With r2SCAN, we obtain for a neutral H interstitial in Sc3N2 [P-3m1] (35-atom cell) an electronic DOS in a window of about ±0.4 eV centered on the Fermi energy of 0.411 states/eV per atom.
Calculations on Nb2MoVS8 [Imm2] with LDA yield an electronic DOS in a window of about ±0.4 eV centered on the Fermi energy of 0.626 states/eV per atom.
With HSE06, we obtain for a neutral P-on-Ca antisite in CaRh4P3 [P4/mmm] (32-atom supercell) an electronic DOS in a window of about ±0.4 eV centered on the Fermi energy of 0.276 states/eV per atom.
With rev-vdW-DF2, we obtain for a neutral Se monovacancy (site 3 of 6) in TiHfTaSe6 [P3m1] (36-atom supercell) an electronic DOS in a window of about ±0.4 eV centered on the Fermi energy of 0.492 states/eV per atom.
With WC, we obtain for V5Ru6Zn [Cmmm] an electronic DOS in a window of about ±0.4 eV centered on the Fermi energy of 1.092 states/eV per atom.
With PBEsol, we obtain for a neutral Pd-on-Al antisite (14-fold site) in Pd4CuAl3 [P4/mmm] (32-atom supercell) an electronic DOS in a window of about ±0.4 eV centered on the Fermi energy of 0.355 states/eV per atom.
With PBEsol, we obtain for a neutral Al monovacancy (9-fold site) in BaAuAl6 [P4/mmm] (32-atom supercell) an electronic DOS in a window of about ±0.4 eV centered on the Fermi energy of 0.294 states/eV per atom.
With HSE06, we obtain for a neutral Ti-on-Sn antisite in Ti4SnC2Se [P-6m2] (32-atom cell) an electronic DOS in a window of about ±0.4 eV centered on the Fermi energy of 0.379 states/eV per atom.
Calculations on HfZrTi2As2 [Cmcm] with r2SCAN yield an electronic DOS in a window of about ±0.4 eV centered on the Fermi energy of 0.533 states/eV per atom, a Voigt–Reuss–Hill shear modulus of 76.57 GPa, an E_Hill of 195.9 GPa, a ZrTiAs–HfTiAs mixing energy (I4/mmm endmembers as reference) of 0.951 meV per atom, a Poisson's ratio (Hill) of 0.280 and a polycrystalline longitudinal sound velocity of 5.535 km/s.
Calculations on Ta at the W position in WMn2Si [Fm-3m] (1 in every 8 substituted) with HSE06 yield an electronic DOS in a window of about ±0.4 eV centered on the Fermi energy of 0.417 states/eV per atom.
Calculations on In at the Ir position (site 3 of 3) in WIr2Co [Amm2] (1 in every 16 substituted) with PBEsol yield an electronic DOS in a window of about ±0.4 eV centered on the Fermi energy of 0.693 states/eV per atom, a spin polarisation near the Fermi level of 2.33 % and a highest spin magnetic moment among all atomic sites of 0.869 μ_B.
Calculations on SrIr2GaSn [P4/nmm] with HSE06 yield an electronic DOS in a window of about ±0.4 eV centered on the Fermi energy of 0.339 states/eV per atom.